Computed values

According to LAK, CuAu-type NiPt (remark: doubtful: it includes the strain energy of another functional's geometry) has an energy relative to the P2 structure of -19.09 meV/atom.

At the DFT (PBE) level, zinc blende Sn0.5Ge0.5 shows an energy relative to the P2 structure of -137.5 meV/atom.

According to PET-OMat-S (machine-learned potential), TiVO4 (space group Imm2) has an energy relative to the P2 structure of -69.59 meV/atom.